First-principles data

In experiments on unstrained GaP0.5As0.5 (alloy, F-43m), the band gap is 2.05 eV. With GW (G0W0 from PBE), we obtain for CuAu-ordered Ga2PAs (P-4m2) (+2% biaxial strain in the (100) plane, other dimensions held) a computed E_gap of 1.10 eV.

Calculations on AuO2 (Cmcm) (-1.5% biaxial strain in the (001) plane) with PBE+D3(BJ) yield a computed E_gap of 0.00 eV.

Calculations on Zn3GaN (Pm-3m) with r²SCAN+SOC yield a computed E_gap of 0.00 eV.

Calculations on MgSn5O6 (Pm) with GW (G0W0 from PBE) yield a computed E_gap of 1.63 eV.